r2SCAN meta-GGA gives Nb2Ta2Ti3 (space group C2/m) a heat of formation of 0.1 eV atom⁻¹.
r2SCAN+rVV10 predicts that BCY2 (space group C2/m) has a heat of formation of -0.5 eV atom⁻¹.
r2SCAN+U gives MnO8PbS2 (space group P43212) a heat of formation of -1.8 eV atom⁻¹.
r2SCAN meta-GGA gives HgCd2NpO6 (space group R3) a heat of formation of -1.8 eV atom⁻¹.
r2SCAN meta-GGA gives Au4CaMg2Y (space group R-3m) a heat of formation of -0.7 eV atom⁻¹.
r2SCAN+rVV10 predicts that AuHgNaS2 (space group Pccm) has a heat of formation of -0.5 eV atom⁻¹.
r2SCAN meta-GGA gives In2Pd4Zn3 (space group C2/m) a heat of formation of -0.5 eV atom⁻¹.
r2SCAN meta-GGA predicts that CoNi2Zn (space group Cmmm) has a heat of formation of -0.1 eV atom⁻¹.
r2SCAN meta-GGA predicts that ScIn2Ga (space group P4/mmm) has a heat of formation of -0.4 eV atom⁻¹.
r2SCAN+U gives AgCoO4Pd (space group Imma) a heat of formation of -0.7 eV atom⁻¹.
r2SCAN+rVV10 gives Br8Tl2U (space group C2/m) a heat of formation of -1.1 eV atom⁻¹.
r2SCAN+U+rVV10 predicts that Br8Ca2MnNa (space group P2/m) has a heat of formation of -1.7 eV atom⁻¹.
r2SCAN meta-GGA predicts that ordered Ni2Sb0.5As0.5 (space group Imma) has a heat of formation of -0.1 eV atom⁻¹.
r2SCAN meta-GGA predicts that GaNO2Zn2 (space group Cmc21) has a heat of formation of -1.3 eV atom⁻¹.
r2SCAN meta-GGA predicts that Ag4Au5Pd (space group P4/mmm) has a heat of formation of -0.1 eV atom⁻¹.
r2SCAN meta-GGA gives Co4In9La11 (space group P2/m) a heat of formation of -0.5 eV atom⁻¹.
r2SCAN meta-GGA predicts that Ba3Pd4In2 (space group C2/m) has a heat of formation of -0.7 eV atom⁻¹.
r2SCAN meta-GGA predicts that AlCaGaZn2 (space group I-4m2) has a heat of formation of -0.4 eV atom⁻¹.
r2SCAN meta-GGA predicts that BiIn6Mg2 (space group C2/m) has a heat of formation of 0.0 eV atom⁻¹.
r2SCAN meta-GGA gives Al4GaIr3La2 (space group P-4m2) a heat of formation of -0.8 eV atom⁻¹.
r2SCAN meta-GGA predicts that Cr2Te4V (space group Cm) has a heat of formation of -0.5 eV atom⁻¹.
r2SCAN+rVV10 gives Cs2Ag2ThSe4 (space group C2/m) a heat of formation of -1.3 eV atom⁻¹.
r2SCAN meta-GGA predicts that Ag2Cu2NpS4 (space group C2/m) has a heat of formation of -0.7 eV atom⁻¹.
r2SCAN meta-GGA gives Nd2O7Si2 (space group P21/c) a heat of formation of -3.4 eV atom⁻¹.
r2SCAN meta-GGA gives Ag2Ca6N (space group P21/c) a heat of formation of -0.5 eV atom⁻¹.
r2SCAN+rVV10 predicts that Rb2Nd2ZrSe6 (space group C2/m) has a heat of formation of -1.9 eV atom⁻¹.
r2SCAN+rVV10 predicts that Br2ClLu (space group C2/m) has a heat of formation of -2.2 eV atom⁻¹.
r2SCAN+U+rVV10 gives Ti2IBrCl2 (space group Pmn21) a heat of formation of -1.5 eV atom⁻¹.
r2SCAN+rVV10 predicts that AcBi3Mg3 (space group R-3) has a heat of formation of -0.6 eV atom⁻¹.
r2SCAN+rVV10 gives As2Ba2Sn (space group P4/mbm) a heat of formation of -1.0 eV atom⁻¹.
r2SCAN meta-GGA gives Ce6Pa4O19 (space group Cm) a heat of formation of -3.9 eV atom⁻¹.
r2SCAN meta-GGA gives BCCoZr (space group P4/nmm) a heat of formation of -0.6 eV atom⁻¹.